DFT results

| Crystal | Symmetry | System | Theory | Remark | Formation energy [eV] |
|---|---|---|---|---|---|
| Zr₄TiIn₅ | P4/mmm, no. 123 | In_Ti× defect, 40-atom supercell, elemental reference states | PET-OMat-S (machine-learned potential) | - | 0.65 |
| Zn2SeTe | R3m | neutral Te vacancy (site 1 of 4), 48-atom cell, from the pure elements | MACE-MPA-0 (machine-learned potential) | - | 3.16 |
| Sc₃TlB | Pm3̄m, no. 221 | V_Sc× defect, 35-atom supercell, elemental reference states | r2SCAN+SOC | doubtful: it includes the strain energy of another functional's geometry | 3.86 |
| TaW₃S₂Se₆ | Pmm2, no. 25 | V_Se× defect (site 1 of 3), 24-atom supercell, elemental reference states | r2SCAN+rVV10 | - | 3.39 |
| ScBiTe₃ | - | V_Sc× defect in a sheet, 35-atom supercell, elemental reference states | r2SCAN+D3(BJ)-ATM | - | 5.64 |
| TiNb₂ | I4/mmm, no. 139 | Nb_Ti× defect, supercell of 27 atoms, under niobium-rich conditions | r2SCAN+SOC | doubtful: it includes the strain energy of another functional's geometry | -0.04 |
| IrAu2Zn5 | C2/m | neutral Zn-on-Au antisite, 32-atom cell, from the pure elements | MACE-MPA-0 (machine-learned potential) | - | 0.16 |
| MgCd₃S₃Te | Cm, no. 8 | V_S× defect (site 4 of 6), 32-atom supercell, elemental reference states | PET-MAD-S 1.6 (machine-learned potential) | - | 2.93 |
| CaAuCuGe₂ | I4̄m2, no. 119 | V_Au× defect, 25-atom supercell, elemental reference states | HSE06 hybrid DFT | doubtful: it includes the strain energy of another functional's geometry | 1.07 |
| Zn6S5Se | P31m | neutral Zn vacancy (site 2 of 3), 36-atom cell, from the pure elements | DFT (PBEsol) | doubtful | 3.84 |
| hcp elemental barium | P6₃/mmc, no. 194 | Neᵢ× defect, 36-atom supercell, elemental reference states | PET-OMAD-S (machine-learned potential) | - | 0.84 |
| ScAuSi | P6̄m2, no. 187 | Au_Sc× defect (site 2 of 2), 24-atom supercell, elemental reference states | r2SCAN meta-GGA | - | 3.22 |
| Nb₅W₃ | P4/mmm, no. 123 | W_Nb× defect (site 2 of 3), supercell of 32 atoms, under niobium-rich conditions | HSE06 hybrid DFT | doubtful: it includes the strain energy of another functional's geometry | -0.04 |
| Cs₃H₂F | P3̄m1, no. 164 | V_Cs× defect (next to 3 F and 3 H), 24-atom supercell, elemental reference states | r2SCAN meta-GGA | - | 3.19 |
| YSc₄AlN₆ | P2/m, no. 10 | Al_Sc× defect (site 2 of 2), 24-atom supercell, elemental reference states | SG4 | - | 2.25 |
| Ca₂CoPtN | P4/mmm, no. 123 | Co_Pt× defect, 30-atom supercell, elemental reference states | MACE-MPA-0 (machine-learned potential) | - | 2.82 |
| CoPt₃Ni₂ | C2/m, no. 12 | V_Ni× defect (site 3 of 3), 36-atom supercell, elemental reference states | SevenNet-0 (machine-learned potential) | - | 1.02 |
| In₆Ga₂Se₇S | P3m1, no. 156 | Inᵢ× defect, 48-atom supercell, elemental reference states | DFT-LDA | doubtful: it includes the strain energy of another functional's geometry | 0.82 |
| Rh₂Ga₅ | P1̄, no. 2 | V_Ga× defect (12-fold site), supercell of 28 atoms, under rhodium-rich conditions | DFT (PBEsol) | - | 0.57 |
| Ba₃Nb₄O₁₂ | Im3̄m, no. 229 | V_O× defect, 38-atom supercell, elemental reference states | r2SCAN meta-GGA | - | 6.68 |
| HfZr₄Ag | P4/mmm, no. 123 | V_Hf× defect, 24-atom supercell, elemental reference states | MACE-MPA-0 (machine-learned potential) | - | 2.10 |
| Ta₃Nb₃AsP₅ | Cm, no. 8 | P_Ta× defect (site 1 of 3), 36-atom supercell, elemental reference states | DFT (PBEsol) | - | 3.92 |
| BaLaRu2Ge2 | P4mm | neutral Ge vacancy (site 1 of 2), 24-atom cell, from the pure elements | PET-OMAD-S (machine-learned potential) | - | 3.32 |
| Te₂Se | R3m, no. 160 | Se_Te× defect (3-fold site), supercell of 48 atoms, under tellurium-rich conditions | HSE06+D3(BJ) | doubtful: it includes the strain energy of another functional's geometry | -0.21 |
| ScAl₂N₃ | P3m1, no. 156 | V_N× defect (site 6 of 6), 48-atom supercell, elemental reference states | SevenNet-0 (machine-learned potential) | - | 4.71 |
| Cd2OS | Pnma | neutral Cd vacancy (4-fold site), 32-atom cell, from the pure elements | r2SCAN+D4 | - | 4.15 |
| CsTe2O6 | Fd-3m | neutral N interstitial, 36-atom cell, from the pure elements | r2SCAN+SOC | - | 2.90 |
| Ga5Al2P4Sb3 | Cm | neutral Ga-on-P antisite (site 1 of 4), 42-atom cell, from the pure elements | HSE06 hybrid DFT | doubtful: it includes the strain energy of another functional's geometry | 2.53 |
| NbW₂Mo₅ | I4/mmm, no. 139 | Mo_Nb× defect, 32-atom supercell, elemental reference states | HSE06 hybrid DFT | doubtful: it includes the strain energy of another functional's geometry | 0.50 |
| La₂Pd₄AgSb₃ | P4̄m2, no. 115 | V_Sb× defect (4-fold site), 30-atom supercell, elemental reference states | r2SCAN+SOC | doubtful: it includes the strain energy of another functional's geometry | 2.91 |
| Nb₂AlSb₃ | P4̄m2, no. 115 | Sbᵢ× defect, 24-atom supercell, elemental reference states | DFT (PBEsol) | - | 6.07 |
| ScIn₆GaN₈ | C2/m, no. 12 | V_N× defect (site 3 of 4), 32-atom supercell, elemental reference states | BEEF-vdW | doubtful: it includes the strain energy of another functional's geometry | 1.70 |